Calculated properties

Mg4SnSiO8 in F-43m; r²SCAN+D3(BJ) (remark: doubtful: it includes the strain energy of another functional's geometry); E_form: -2.8 eV per atom
Au2AgSn in Cmcm, (001) surface, 9.8-Å-thick slab; DFT-PBEsol; surface energy: 0.7 J/m²
CaSi, (001) surface slab, about 8 Å thick, with yttrium in place of the outermost calcium; DFT-PBEsol; DOS within ~0.2 eV of EF: 0.484 states/eV per atom
NiAs-type VP in P6_3/mmc, (10-10) surface, 13.6-Å-thick slab; LDA (VWN) (remark: doubtful: it includes the strain energy of another functional's geometry); surface energy: 2.0 J/m²
AlInP6O18 in P1; PBE+D3; average electron effective mass: 1.05 m₀
Bi2Sb2Se3Te3 in C2/m, (010) surface, 6.3 Å film; DFT-PBEsol; ionization potential (IP): 4.8 eV
2H-WSe2, Cl_Se, +4.5% biaxial strain in the (0001) plane, 1/16 doping; DFT-PBE (remark: doubtful); total magnetization of the cell: 0.000 μ_B; max. atomic spin moment ms: 0.000 μ_B
CdI2-type SnSe2, 2D slab, 5-layer stack; PBEsol+D3(BJ); ionization potential (IP): 5.8 eV
ThPd2Si2 in I4/mmm, (100) surface, 6.3-Å-thick slab; DFT-PBEsol; workfunction: 4.2 eV
W3Mo2 in C2/m; DFT-PBE; shortest interatomic distance: 2.746 angstrom
Li2NbBiO6 in R-3, P_O, 16.7% P doping; DFT-r2SCAN; total magnetization of the cell: 1 μ_B; max. atomic spin moment ms: 0.346 μ_B
InGaAs2 in P3m1, (11-20) surface, 8.3-Å-thick slab; LAK; ionization potential (IP): 5.4 eV
TlIn in R-3m, Ag substituting for Tl, 1 in 16; DFT-PBE (remark: doubtful); substitution energy E_sub: 0.1 eV
TaWC2 in P-6m2; DFT-PBEsol; lattice constant a: 3.643 angstrom; c-axis lattice parameter: 4.313 angstrom
MnP-type PdSi, (010) surface, 3.5-Å-thick slab; DFT-PBE; workfunction: 4.5 eV
Cd2ZnSeTe2 in Imm2, (010) surface, 4.4 Å film; PBE0@PBE; CBM depth below vacuum: 3.1 eV
HfZr2TaS8 in P2, 2D slab, 2-layer stack; PBE+D3(BJ); average distance from each atom to its closest neighbor: 2.498 angstrom; out-of-plane distance between the outermost atoms: 8.784 angstrom; average spacing between neighboring layers: 5.763 angstrom
Li3InGa in R3m, (11-20) surface, 9.2 Å film; DFT-PBE; workfunction: 3.8 eV
SnO2 in P6_422; DFT-r2SCAN; ρ_calc: 3.650 g/cc; average distance from each atom to its closest neighbor: 1.928 angstrom; lattice constant a: 5.999 angstrom; c-axis lattice parameter: 6.599 angstrom; mean separation ⟨d⟩ between tin and its 4 closest neighbors: 1.928 angstrom; vs experiment: SnO2 (cassiterite, P42/mnm): density 7 g/cm³ (synthetic)
ScAlAs2 in R-3m, (11-20) surface, 7.6-Å-thick slab; WC (remark: doubtful: it includes the strain energy of another functional's geometry); surface energy: 1.0 J/m²
SrTe2 in Pa-3, (001) surface, 15.9-Å-thick slab; HSE06@PBE; computed lowest direct bandgap: 2.342 eV
PtHgSn in F-43m, Ni substituting for Pt, 1 in 8; DFT-PBE (remark: doubtful: it includes the strain energy of another functional's geometry); substitution energy E_sub: 0.7 eV
WMo3S8 in Pm, 2D slab, 2-layer stack; HSE06@PBE; computed electronic band gap: 1.8 eV
PbSnS2 in R-3m, (11-20) surface, 8.4-Å-thick slab; DFT-PBE; average distance from each atom to its closest neighbor: 2.681 angstrom; geometric slab thickness excluding atomic radii: 6.650 angstrom; shortest interatomic distance: 2.643 angstrom